Simulation summary

Hf$_2$TiTe$_6$ (P$\bar{3}$m1); HSE06+D3(BJ) (remark: without LO-TO splitting); highest zone-center phonon 289 cm-1
Pb2Cd2SSe3 (Pm); rev-vdW-DF2; theoretical band gap 0.50 eV